Simulation summary

At the HSE level, the point defect Va_O^{0} (site 3 of 4) in BaAl4O7 (C2/c, no. 15) (48-site supercell) shows a mean outward NN displacement Δr around the defect of -0.210 angstrom and a max. displacement of host atoms of 0.244 angstrom. According to HSE, the point defect In_V in SrVSi2O7 (P21/m, no. 11) (1/4 substitution) has a theoretical electronic gap between occupied and empty levels of 0.442 eV, a net spin magnetisation per cell of 2 μ_B and a max. atomic spin moment ms of 1.025 μ_B.